DFT results

Within r2SCAN, RuMo2Se4 [#2] is found to have a calculated energy band gap of 0.59 eV. When RuMo2Se4 (Chevrel phase, R-3) is measured, the band gap is 1.3 eV.
Within HSE06 with spin-orbit coupling, LiScCuGa [#216] is found to have a calculated energy band gap of 0.08 eV.
Within HSE06, PdZrS2 [#156] is found to have a calculated energy band gap of 1.11 eV.
Within r2SCAN, Ti2Ta3Pt3 [#193] is found to have a calculated energy band gap of 0.00 eV.